DFT results

methylated amorphous SiO2 (a model of SiOCH), with 2.8 Si-CH3 and 1.4 OH per nm², reaction acetone → C3H6O(CH3)* (in which the surface's Si-C bond parts, with what it took from the surface in brackets), 1.45 nm² cell, gas at 10 Pa by transition-state theory on HSE06-D3(BJ)//r2SCAN+rVV10 (remark: r2SCAN+rVV10 missed its lab check on sticking probabilities; one patch of a glass that a learned potential made; the slab may have a lower form; with estimated vibrations) -> log10(k/s⁻¹) from the adsorbed state at 250 °C -18.1